Computed values

- potassium magnesium bromide K2MgBr6 (space group C2/m, monoclinic): r2SCAN+rVV10 mean Bader atomic volume of potassium 21.4 Å^3, mean Bader atomic volume of magnesium 6.2 Å^3, mean Bader atomic volume of bromine 38.5 Å^3
- barium aluminum chloride BaAlCl5 (space group C2/c, monoclinic): r2SCAN+rVV10 me* along b 0.47 m_0, effective mass of electrons at an angle of 15° to the crystallographic c axis 0.52 m_0, effective mass of electrons at an angle of 15° to the normal of the (100) plane 0.58 m_0
- La6TeSe2S3 (space group C2/m): r2SCAN+rVV10 volume 27.6 Å3/atom
- La2CoInBi intermetallic (space group P4/mmm, tetragonal): r2SCAN+rVV10 N(EF) including spin-orbit coupling 0.46 per eV per atom
- ytterbium chromium silicide YbCr2Si2 (space group I4/mmm, tetragonal): DFT (r2SCAN) 5d orbital population per Yb atom (occupied states) 2.1, EF-referenced center of mass of the occupied Yb 5d partial DOS -3.48 eV, 4f orbital population per Yb atom (occupied states) 13.6, EF-referenced center of mass of the occupied Yb 4f partial DOS -0.68 eV, 3d orbital population per Cr atom (occupied states) 5.0, EF-referenced center of mass of the occupied Cr 3d partial DOS -1.98 eV
- Zn(H2PO2)2·H2O (space group P21/c, monoclinic): DFT (r2SCAN) principal component of the electric field gradient at the zinc site -1.00 ×10²¹ V/m², asymmetry parameter η of the Zn EFG tensor 0.84, Zn quadrupolar coupling magnitude 2.96 MHz, Zn NQR frequency ν_NQR (highest line) 0.803 MHz
- lutetium tantalum oxide Lu3TaO7 (space group Cmcm, orthorhombic): DFT (r2SCAN) hole effective mass along the b axis 1.9 m_0, m*h,a 2.1 m_0, c-axis hole effective mass 3.6 m_0
- ytterbium iridium silicide YbIrSi (space group Pnma, orthorhombic): DFT (r2SCAN) principal component of the electric field gradient at the silicon site 2.08 ×10²¹ V/m², asymmetry parameter η of the Si EFG tensor 0.12
- palladium platinum germanide PdPt14Ge (space group Cmmm, orthorhombic): DFT (r2SCAN) hyperbolic window width 0.00 eV, average imaginary part of the interband relative permittivity (800–2500 nm) 51
- Nb4GeC2As (space group P-6m2): DFT (r2SCAN) CIE 1976 lightness 77, a* (CIELAB colour) -1, CIELAB b* 2, C* value in CIELAB color space 2
- Li3CdGa intermetallic (space group P21/m, monoclinic): DFT (r2SCAN) ρ × λ (worst axis) 25.1 ×10⁻¹⁶ Ω m²
- lithium ytterbium aluminum fluoride LiYbAlF6 (space group P-31c, trigonal): DFT (r2SCAN) principal component of the electric field gradient at the lithium site 0.00 ×10²¹ V/m², principal component of the electric field gradient at the aluminum site 0.081 ×10²¹ V/m², asymmetry parameter η of the Al EFG tensor 0.00, Al quadrupolar coupling magnitude 0.289 MHz, Al NQR frequency ν_NQR (highest line) 0.087 MHz, principal component of the electric field gradient at the fluorine site 6.02 ×10²¹ V/m²